alpha-Si3N4 (P31c), Na on Si's site, on the 6c site with 4 N neighbours at a mean 1.74 Å by r2SCAN meta-GGA (remark: this charge state isn't settled) -> on-site magnetic moment of Na in the 0 charge state, integrated over the PAW sphere 0.00 μ_B, on-site magnetic moment of Na in the -2 charge state, integrated over the PAW sphere 0.00 μ_B